DFT results

According to DFT (r2SCAN), P21/c ZrO<sub>2</sub> with 6.25% of the cations replaced by Ge (clamped to the polar phase's (001) plane at -1% biaxial strain, in its own lowest orientation, one quasi-random Zr30Ge2O64 cell) (remark: not checked against measurements) has a direction-averaged clamped-strain static permittivity of 20.1, a static ε^S<sub>33</sub> in the film frame, long axis along the normal and twofold axis in the plane of 17.0, a direction-averaged optical permittivity of 4.85, a lowest principal static dielectric constant at constant strain of 16.9, a median principal value of the static relative permittivity tensor, constant strain of 21.7 and a maximum principal static dielectric constant, strain-clamped of 21.8.
At the r²SCAN+rVV10 with PBEsol's Born charges and ε∞ level, TiO<sub>2</sub> in the rutile structure with Hf occupying 1 of the Ti sites in 8 formula units ((110) film at -2% biaxial strain, space group C2/m, the ideal rutile cell's axes a ≤ b, single domain at 0 K and fixed strain) (remark: this method missed its lab check; for one orientation of the dopants; undoped rutile TiO2 comes out much too soft) shows a ⟨ε<sub>s</sub>⟩ of 113, a static out-of-plane permittivity of 164, an ε<sub>a</sub>(0) of 120, a total (electronic + ionic) dielectric constant along b of 120 and a static ε<sub>r</sub> along c of 98.4.
According to r²SCAN+rVV10, polar orthorhombic ZrO<sub>2</sub> (space group Pca2_1) with 3.12% of the cations replaced by Sc and 3.12% by Nb (stress-free, one quasi-random Zr30ScNbO64 cell) has a direction-averaged clamped-strain static permittivity of 25.5, a static dielectric constant along the long a axis at fixed strain of 21.8, a static dielectric constant along b at fixed strain of 27.3 and a static dielectric tensor component ε<sub>33</sub> at fixed strain, with 3 along the polar axis c of 27.3.
According to r²SCAN+rVV10, polar orthorhombic (Pca21) HfO2 with N on 3.12% of the anion sites and compensating vacancies on 1.56% of the O sites ((111) film at +2% biaxial strain, Hf32O61N2 cell) (remark: not checked against measurements) has a direction-averaged clamped-strain static permittivity of 23.2, a clamped out-of-plane dielectric constant of the film (static) of 21.2, a direction-averaged optical permittivity of 4.79, a static dielectric constant along the long a axis at fixed strain of 20.3, a static dielectric constant along b at fixed strain of 24.4 and a static dielectric tensor component ε<sub>33</sub> at fixed strain, with 3 along the polar axis c of 24.8.
At the DFT (LDA) level, tetragonal (P42/nmc) HfO2 with Zr on 25% of the cation sites (stress-free, one quasi-random Hf24Zr8O64 cell) (remark: the same calculation in r2SCAN+rVV10 missed its lab check; functionals disagree widely) shows a direction-averaged clamped-strain static permittivity of 50.6, a lowest principal static dielectric constant at constant strain of 18.6, a median principal value of the static relative permittivity tensor, constant strain of 65.5 and a maximum principal static dielectric constant, strain-clamped of 67.6.
At the DFT (LDA) level, the P21/c monoclinic phase of ZrO<sub>2</sub> with Ga dopants on 12.5% of cation sites and Ta co-dopants on 12.5% (stress-free, one quasi-random Zr24Ga4Ta4O64 cell) shows a direction-averaged clamped-strain static permittivity of 20.5, a lowest principal static dielectric constant at constant strain of 17.1, a median principal value of the static relative permittivity tensor, constant strain of 21.3 and a maximum principal static dielectric constant, strain-clamped of 23.0.
At the DFT-PBEsol level, Y/P co-doped tetragonal HfO<sub>2</sub> (P42/nmc) with 9.38% Y and 9.38% P on the cation sites (stress-free, one quasi-random Hf26Y3P3O64 cell) (remark: the same calculation in r2SCAN+rVV10 missed its lab check; the tetragonal cell is distorted, and is tetragonal only on average; the cell is held, and may deform if free) shows a direction-averaged clamped-strain static permittivity of 45.1, a lowest principal static dielectric constant at constant strain of 27.4, a median principal value of the static relative permittivity tensor, constant strain of 33.2 and a maximum principal static dielectric constant, strain-clamped of 74.8.
According to DFT (r2SCAN), polar orthorhombic (Pca21) Hf0.5Zr0.5O2 with Ga on 6.25% of the cation sites and compensating vacancies on 1.56% of the O sites ((001) film at -3% biaxial strain, one quasi-random Hf15Zr15Ga2O63 cell) (remark: not checked against measurements) has a direction-averaged clamped-strain static permittivity of 23.0, a clamped out-of-plane dielectric constant of the film (static) of 27.6, a direction-averaged optical permittivity of 4.84, a static dielectric constant along the long a axis at fixed strain of 19.1, a static dielectric constant along b at fixed strain of 22.3 and a static dielectric tensor component ε<sub>33</sub> at fixed strain, with 3 along the polar axis c of 27.6.
According to r²SCAN+rVV10, polar orthorhombic (Pca21) Hf0.5Zr0.5O2 with La on 6.25% of the cation sites and P on 6.25% of the cation sites (stress-free, one quasi-random Hf14Zr14La2P2O64 cell) (remark: the polar phase is strongly distorted; a more distorted form of the stress-free polar phase is lower; linear only in small fields) has a direction-averaged clamped-strain static permittivity of 38.5, a static dielectric constant along the long a axis at fixed strain of 22.2, a static dielectric constant along b at fixed strain of 33.2 and a static dielectric tensor component ε<sub>33</sub> at fixed strain, with 3 along the polar axis c of 60.2.
According to hybrid DFT (HSE06), monoclinic (P21/c) Hf0.5Zr0.5O2 with Co on 9.38% of the cation sites and compensating vacancies on 4.69% of the O sites (stress-free, one quasi-random Zr15Hf14Co3O61 cell) has a direction-averaged clamped-strain static permittivity of 17.3, a lowest principal static dielectric constant at constant strain of 15.3, a median principal value of the static relative permittivity tensor, constant strain of 18.0 and a maximum principal static dielectric constant, strain-clamped of 18.6.
According to DFT-PBEsol, La/W co-doped tetragonal HfO<sub>2</sub> (P42/nmc) with 12.5% La and 6.25% W on the cation sites (stress-free, one quasi-random Hf26La4W2O64 cell) (remark: the same calculation in r2SCAN+rVV10 missed its lab check; the tetragonal cell is distorted, and is tetragonal only on average) has a direction-averaged clamped-strain static permittivity of 33.2, a lowest principal static dielectric constant at constant strain of 24.0, a median principal value of the static relative permittivity tensor, constant strain of 34.8 and a maximum principal static dielectric constant, strain-clamped of 40.8.
According to r²SCAN+rVV10, Nd-substituted polar orthorhombic Hf<sub>0.5</sub>Zr<sub>0.5</sub>O<sub>2</sub> with Nd on 12.5% of cation sites and 3.12% of the O sites vacant to compensate it (stress-free, one quasi-random Hf14Zr14Nd4O62 cell) has a direction-averaged clamped-strain static permittivity of 24.6, a static dielectric constant along the long a axis at fixed strain of 21.2, a static dielectric constant along b at fixed strain of 24.9 and a static dielectric tensor component ε<sub>33</sub> at fixed strain, with 3 along the polar axis c of 27.6.
At the r²SCAN+rVV10 level, tetragonal ZrO<sub>2</sub> (P42/nmc) whose cation sites are 6.25% Y and 3.12% Ge and whose O sites are 1.56% vacant for charge compensation (stress-free, one quasi-random Zr29Y2GeO63 cell) (remark: this method missed its lab check) shows a direction-averaged clamped-strain static permittivity of 34.2, a lowest principal static dielectric constant at constant strain of 21.7, a median principal value of the static relative permittivity tensor, constant strain of 38.3 and a maximum principal static dielectric constant, strain-clamped of 42.5.
At the r²SCAN+rVV10 with PBEsol's Born charges and ε∞ level, the perovskite compound LaAlO<sub>3</sub> ((001) film at -2% biaxial strain, space group I4/mcm, pseudocubic axes a ≤ b, single domain at 0 K and fixed strain) (remark: not checked against measurements) shows a ⟨ε<sub>s</sub>⟩ of 23.8, a static out-of-plane permittivity of 28.4, an ε<sub>a</sub>(0) of 21.5, a total (electronic + ionic) dielectric constant along b of 21.5 and a static ε<sub>r</sub> along c of 28.4.
At the DFT (LDA) level, ZrO<sub>2</sub>, polar orthorhombic phase (Pca21) ((101) film at -3% biaxial strain) (remark: not checked against measurements) shows a direction-averaged clamped-strain static permittivity of 23.3, a clamped out-of-plane dielectric constant of the film (static) of 24.6, a direction-averaged optical permittivity of 5.52, a static dielectric constant along the long a axis at fixed strain of 20.5, a static dielectric constant along b at fixed strain of 23.4 and a static dielectric tensor component ε<sub>33</sub> at fixed strain, with 3 along the polar axis c of 25.9.
At the DFT (r2SCAN) level, tetragonal Hf<sub>0.5</sub>Zr<sub>0.5</sub>O<sub>2</sub> (P42/nmc) whose cation sites are 12.5% Gd and 6.25% Ce and whose O sites are 3.12% vacant for charge compensation (stress-free, one quasi-random Hf13Zr13Gd4Ce2O62 cell) (remark: the same calculation in r2SCAN+rVV10 missed its lab check; the tetragonal cell is distorted, and is tetragonal only on average; nearer to cubic than to tetragonal) shows a direction-averaged clamped-strain static permittivity of 29.4, a lowest principal static dielectric constant at constant strain of 27.5, a median principal value of the static relative permittivity tensor, constant strain of 28.7 and a maximum principal static dielectric constant, strain-clamped of 31.9.
At the DFT (LDA) level, rutile TiO2 with 1 La for Ti and 1 Sb for Ti in 8 formula units (lowest arrangement found, stress-free, space group C2, the ideal rutile cell's axes a ≤ b, single domain at 0 K and fixed strain) (remark: the same calculation in r2SCAN+rVV10 missed its lab check; the rutile cell is partly reconstructed; functionals give different forms of the rutile cell; the cell is polar, so this may be a frozen ferroelectric's response; undoped rutile TiO2 comes out much too soft) shows a ⟨ε<sub>s</sub>⟩ of 44.4, an ε<sub>a</sub>(0) of 31.0, a total (electronic + ionic) dielectric constant along b of 31.0 and a static ε<sub>r</sub> along c of 71.1.
According to DFT-PBEsol, monoclinic HfO<sub>2</sub> in P21/c symmetry with an Ce fraction of 6.25% on the cation sites, dopants occupying neighbouring cation planes in turn, the planes normal to c of the polar phase (stress-free, Hf30Ce2O64 cell) has a direction-averaged clamped-strain static permittivity of 19.1, a lowest principal static dielectric constant at constant strain of 15.9, a median principal value of the static relative permittivity tensor, constant strain of 19.8 and a maximum principal static dielectric constant, strain-clamped of 21.8.
At the DFT (LDA) level, the P21/c monoclinic phase of ZrO<sub>2</sub> with La dopants on 6.25% of cation sites and Nb co-dopants on 6.25% (stress-free, one quasi-random Zr28La2Nb2O64 cell) shows a direction-averaged clamped-strain static permittivity of 21.2, a lowest principal static dielectric constant at constant strain of 17.0, a median principal value of the static relative permittivity tensor, constant strain of 22.3 and a maximum principal static dielectric constant, strain-clamped of 24.3.
At the DFT-PBEsol level, the P21/c monoclinic phase of Hf<sub>0.5</sub>Zr<sub>0.5</sub>O<sub>2</sub> with Y dopants on 9.38% of cation sites and P co-dopants on 9.38% (stress-free, one quasi-random Hf13Zr13Y3P3O64 cell) (remark: a more distorted form of the stress-free monoclinic phase is lower) shows a direction-averaged clamped-strain static permittivity of 19.2, a lowest principal static dielectric constant at constant strain of 17.2, a median principal value of the static relative permittivity tensor, constant strain of 18.2 and a maximum principal static dielectric constant, strain-clamped of 22.1.
At the DFT (LDA) level, the perovskite compound CaHfO<sub>3</sub> ((001) film at -3% biaxial strain, space group P21/m, pseudocubic axes a ≤ b, single domain at 0 K and fixed strain) (remark: not checked against measurements) shows a ⟨ε<sub>s</sub>⟩ of 28.3, a static out-of-plane permittivity of 32.6, an ε<sub>a</sub>(0) of 17.8, a total (electronic + ionic) dielectric constant along b of 34.5 and a static ε<sub>r</sub> along c of 32.6.
At the DFT (r2SCAN) level, Sc-substituted polar orthorhombic HfO<sub>2</sub> with Sc on 6.25% of cation sites and 1.56% of the O sites vacant to compensate it ((001) film at +1% biaxial strain, one quasi-random Hf30Sc2O63 cell) (remark: not checked against measurements) shows a direction-averaged clamped-strain static permittivity of 22.5, a clamped out-of-plane dielectric constant of the film (static) of 23.2, a direction-averaged optical permittivity of 4.66, a static dielectric constant along the long a axis at fixed strain of 19.7, a static dielectric constant along b at fixed strain of 24.6 and a static dielectric tensor component ε<sub>33</sub> at fixed strain, with 3 along the polar axis c of 23.2.
At the DFT (LDA) level, Hf<sub>0.5</sub>Zr<sub>0.5</sub>O<sub>2</sub> with the monoclinic P21/c structure, Mn acceptors on 3.12% of the cation sublattice, O-site vacancies (1.56%) providing charge compensation (stress-free, one quasi-random Zr16Hf15MnO63 cell) shows a direction-averaged clamped-strain static permittivity of 18.3, a lowest principal static dielectric constant at constant strain of 15.3, a median principal value of the static relative permittivity tensor, constant strain of 19.1 and a maximum principal static dielectric constant, strain-clamped of 20.6.
According to DFT-PBEsol, tetragonal Hf<sub>0.5</sub>Zr<sub>0.5</sub>O<sub>2</sub> (P42/nmc) whose cation sites are 12.5% Gd and 6.25% Ti and whose O sites are 3.12% vacant for charge compensation (stress-free, one quasi-random Hf13Zr13Gd4Ti2O62 cell) (remark: the same calculation in r2SCAN+rVV10 missed its lab check; the tetragonal cell is distorted, and is tetragonal only on average) has a direction-averaged clamped-strain static permittivity of 34.0, a lowest principal static dielectric constant at constant strain of 22.9, a median principal value of the static relative permittivity tensor, constant strain of 36.7 and a maximum principal static dielectric constant, strain-clamped of 42.3.
According to DFT (r2SCAN), Cd-substituted polar orthorhombic Hf<sub>0.5</sub>Zr<sub>0.5</sub>O<sub>2</sub> with Cd on 3.12% of cation sites and 1.56% of the O sites vacant to compensate it (stress-free, one quasi-random Zr16Hf15CdO63 cell) has a direction-averaged clamped-strain static permittivity of 23.6, a static dielectric constant along the long a axis at fixed strain of 20.6, a static dielectric constant along b at fixed strain of 25.1 and a static dielectric tensor component ε<sub>33</sub> at fixed strain, with 3 along the polar axis c of 25.1.
At the DFT-PBEsol level, TiO<sub>2</sub> in the rutile structure with Hf occupying 1 of the Ti sites in 8 formula units ((101) film clamped to the lattice of SnO2, space group P1, the ideal rutile cell's axes, single domain at 0 K and fixed strain) (remark: the same calculation in r2SCAN+rVV10 missed its lab check; for one orientation of the dopants; the cell is polar, so this may be a frozen ferroelectric's response; undoped rutile TiO2 comes out much too soft) shows a ⟨ε<sub>s</sub>⟩ of 99.5, a static out-of-plane permittivity of 126, an ε<sub>a</sub>(0) of 68.2, a total (electronic + ionic) dielectric constant along b of 66.8 and a static ε<sub>r</sub> along c of 163.
At the DFT (r2SCAN) level, tetragonal Hf<sub>0.5</sub>Zr<sub>0.5</sub>O<sub>2</sub> (P42/nmc) whose cation sites are 12.5% Gd and 6.25% Ge and whose O sites are 3.12% vacant for charge compensation (stress-free, one quasi-random Hf13Zr13Gd4Ge2O62 cell) (remark: the same calculation in r2SCAN+rVV10 missed its lab check; the tetragonal cell is distorted, and is tetragonal only on average) shows a direction-averaged clamped-strain static permittivity of 33.3, a lowest principal static dielectric constant at constant strain of 25.2, a median principal value of the static relative permittivity tensor, constant strain of 35.2 and a maximum principal static dielectric constant, strain-clamped of 39.5.
At the DFT (r2SCAN) level, monoclinic (P21/c) Hf0.5Zr0.5O2 (clamped to the polar phase's (101) plane at +2% biaxial strain, in its own lowest orientation, one quasi-random Hf16Zr16O64 cell) (remark: not checked against measurements) shows a direction-averaged clamped-strain static permittivity of 19.1, a static permittivity normal to the film (at fixed strain, with its long axis at about 45° to the film's normal, its twofold axis in the film's plane and the normal within its obtuse angle) of 21.1, a direction-averaged optical permittivity of 4.84, a lowest principal static dielectric constant at constant strain of 16.5, a median principal value of the static relative permittivity tensor, constant strain of 19.1 and a maximum principal static dielectric constant, strain-clamped of 21.8.
According to hybrid DFT (HSE06), polar orthorhombic (Pca21) ZrO2 with In on 6.25% of the cation sites and compensating vacancies on 1.56% of the O sites (stress-free, one quasi-random Zr30In2O63 cell) has a direction-averaged clamped-strain static permittivity of 24.5, a static dielectric constant along the long a axis at fixed strain of 20.6, a static dielectric constant along b at fixed strain of 25.8 and a static dielectric tensor component ε<sub>33</sub> at fixed strain, with 3 along the polar axis c of 27.1.
At the r²SCAN+rVV10 level, polar orthorhombic (Pca21) ZrO2 with Ti on 6.25% of the cation sites ((111) film at +2% biaxial strain, one quasi-random Zr30Ti2O64 cell) (remark: not checked against measurements) shows a direction-averaged clamped-strain static permittivity of 30.2, a clamped out-of-plane dielectric constant of the film (static) of 29.7, a direction-averaged optical permittivity of 5.12, a static dielectric constant along the long a axis at fixed strain of 23.0, a static dielectric constant along b at fixed strain of 32.4 and a static dielectric tensor component ε<sub>33</sub> at fixed strain, with 3 along the polar axis c of 35.0.
According to r²SCAN+rVV10 with PBEsol's Born charges and ε∞, (Mg, Ta) co-doped rutile TiO<sub>2</sub> with 1 Mg and 2 Ta on Ti sites in 16 formula units (lowest arrangement found, stress-free, space group Cm, the ideal rutile cell's axes a ≤ b, single domain at 0 K and fixed strain) (remark: this method missed its lab check; the rutile cell can't hold a distortion that may lower it; a very soft mode makes the permittivity uncertain along one axis; functionals disagree on how polar it is; the cell is polar, so this may be a frozen ferroelectric's response; undoped rutile TiO2 comes out much too soft) has a ⟨ε<sub>s</sub>⟩ of 280, an ε<sub>a</sub>(0) of 166, a total (electronic + ionic) dielectric constant along b of 166 and a static ε<sub>r</sub> along c of 510.
According to DFT-PBEsol, tetragonal (P42/nmc) ZrO<sub>2</sub> doped with 37.5 at.% Ce (cation basis) (stress-free, one quasi-random Zr20Ce12O64 cell) (remark: the same calculation in r2SCAN+rVV10 missed its lab check) has a direction-averaged clamped-strain static permittivity of 44.4, a lowest principal static dielectric constant at constant strain of 29.8, a median principal value of the static relative permittivity tensor, constant strain of 46.7 and a maximum principal static dielectric constant, strain-clamped of 56.7.